According to HSE06, a neutral Ga-on-Zr antisite in ZrGaSe (P4/nmm) (24-atom cell) has a density of states N(E) averaged over approximately E<sub>F</sub> ± 0.4 eV of 0.343 states/eV per atom.

At the PBEsol level, a tellurium-for-antimony substitution (Te<sub>Sb</sub>) (site 2 of 4) in ordered In<sub>0.6</sub>Ga<sub>0.4</sub>P<sub>0.2</sub>Sb<sub>0.8</sub> (R3m) (1 out of 16) shows a density of states N(E) averaged over approximately E<sub>F</sub> ± 0.4 eV of 0.118 states/eV per atom.

At the HISS level, Sn<sub>3</sub>Zr<sub>5</sub>S (P6<sub>3</sub>/mcm) shows a density of states N(E) averaged over approximately E<sub>F</sub> ± 0.4 eV of 0.345 states/eV per atom.

At the PBEsol level, Ta4V4FeCo3 (P422) shows a density of states N(E) averaged over approximately E<sub>F</sub> ± 0.4 eV of 1.160 states/eV per atom and an enthalpy of mixing ΔH<sub>mix</sub> from the P4/nbm end members TaVCo and TaVFe of -0.652 meV atom⁻¹.

At the r2SCAN+SOC level, a neutral missing antimony atom (v<sub>Sb</sub>) in Ni<sub>4</sub>YSb<sub>2</sub> (P4<sub>2</sub>/mnm) (28-atom supercell) shows a density of states N(E) averaged over approximately E<sub>F</sub> ± 0.4 eV of 0.790 states/eV per atom.

According to r2SCAN+rVV10+SOC, Y<sub>4</sub>CN (Imma) has a density of states N(E) averaged over approximately E<sub>F</sub> ± 0.4 eV of 0.722 states/eV per atom.

According to rMS-RPBEl, Pd substituting for Si in TiSi2 (P3212) (1 in 18) has a density of states N(E) averaged over approximately E<sub>F</sub> ± 0.4 eV of 0.491 states/eV per atom.

According to r2SCAN, a neutral missing aluminum atom (v<sub>Al</sub>) (site 1 of 5) in Al<sub>7</sub>MgBa<sub>2</sub> (P-4m2) (30-atom supercell) has a density of states N(E) averaged over approximately E<sub>F</sub> ± 0.4 eV of 0.375 states/eV per atom.

According to HSE06, Pt<sub>2</sub>LaSrP<sub>2</sub> (P6<sub>3</sub>/mmc) has a density of states N(E) averaged over approximately E<sub>F</sub> ± 0.4 eV of 0.221 states/eV per atom.

According to PBEsol, a neutral gallium interstitial (Ga<sub>i</sub>) in GaTi<sub>3</sub>C (Pm-3m) (40-atom supercell) has a density of states N(E) averaged over approximately E<sub>F</sub> ± 0.4 eV of 0.735 states/eV per atom.

According to LDA, a neutral Ga vacancy (site 2 of 3) in Ga3BN2P2 (P3m1) (32-atom cell) has a density of states N(E) averaged over approximately E<sub>F</sub> ± 0.4 eV of 0.151 states/eV per atom.

At the HSE06 level, a niobium-for-tantalum substitution (Nb<sub>Ta</sub>) (next to 4 Co and 8 Ru) in CoRu<sub>5</sub>Ta<sub>2</sub> (P4/mmm) (doped with 12.5% niobium) shows a density of states N(E) averaged over approximately E<sub>F</sub> ± 0.4 eV of 0.826 states/eV per atom.

At the HSE06 level, KHg4As3 (P4/mmm) shows a density of states N(E) averaged over approximately E<sub>F</sub> ± 0.4 eV of 0.247 states/eV per atom.

According to PBEsol+U, PrLiIn5 (P4/mmm) (remark: doubtful: the run may have ended in a false, metastable or unconverged electronic or spin state) has a density of states N(E) averaged over approximately E<sub>F</sub> ± 0.4 eV of 0.562 states/eV per atom, a spin polarization near E<sub>F</sub> of 25.82 % and a maximum site-projected spin moment of 2.569 Bohr magnetons.

According to PBEsol, a neutral missing vanadium atom (Va<sub>V</sub>) in VB (Pnma) (32-atom supercell) has a density of states N(E) averaged over approximately E<sub>F</sub> ± 0.4 eV of 0.389 states/eV per atom.

According to PBEsol, Co2In3AgCu4 (Amm2) has a density of states N(E) averaged over approximately E<sub>F</sub> ± 0.4 eV of 0.785 states/eV per atom, a spin polarization near E<sub>F</sub> of -58.01 % and a maximum site-projected spin moment of 1.543 Bohr magnetons.

According to PBEsol, a neutral missing magnesium atom (v<sub>Mg</sub>) in Ag<sub>2</sub>MgTeSe<sub>4</sub> (Imma) (32-atom supercell) has a density of states N(E) averaged over approximately E<sub>F</sub> ± 0.4 eV of 0.389 states/eV per atom.

At the HSE06 level, a neutral missing gallium atom (v<sub>Ga</sub>) (10-fold site) in Ga<sub>9</sub>Fe<sub>2</sub>La (P6/mmm) (24-atom supercell) shows a density of states N(E) averaged over approximately E<sub>F</sub> ± 0.4 eV of 0.375 states/eV per atom.

At the SG4 level, a nickel-for-rhodium substitution (Ni<sub>Rh</sub>) in RhRuBa<sub>2</sub>Ge<sub>2</sub> (P-4m2) (1 out of 4) shows a density of states N(E) averaged over approximately E<sub>F</sub> ± 0.4 eV of 0.623 states/eV per atom.

According to SOGGA, Ca<sub>5</sub>Sr<sub>4</sub>Ba<sub>4</sub> (I4/m) has a density of states N(E) averaged over approximately E<sub>F</sub> ± 0.4 eV of 1.573 states/eV per atom.

According to optB88-vdW, neutral antisite titanium on the ruthenium sublattice (Ti<sub>Ru</sub>) (next to 6 Ru, 4 Sc and 4 Ti) in Ru<sub>3</sub>Ti<sub>2</sub>Sc (P4/mmm) (54-atom supercell) has a density of states N(E) averaged over approximately E<sub>F</sub> ± 0.4 eV of 0.486 states/eV per atom.

According to r2SCAN+rVV10, a tin-for-silicon substitution (Sn<sub>Si</sub>) in D03 Mn<sub>3</sub>Si (1 out of 8) (remark: doubtful: the cells may be in different spin or electronic states, so their differences needn't come from the stated change) has a density of states N(E) averaged over approximately E<sub>F</sub> ± 0.4 eV of 0.664 states/eV per atom, a spin polarization near E<sub>F</sub> of 29.81 %, a total magnetic moment per cell of 56.61 Bohr magnetons and a maximum site-projected spin moment of 3.167 Bohr magnetons.

At the r2SCAN level, In2Ga2NAs3 (Pmm2) shows a density of states N(E) averaged over approximately E<sub>F</sub> ± 0.4 eV of 0.047 states/eV per atom.

According to r2SCAN, Ga<sub>9</sub>ScY<sub>2</sub> (P4/mmm) has a density of states N(E) averaged over approximately E<sub>F</sub> ± 0.4 eV of 0.351 states/eV per atom.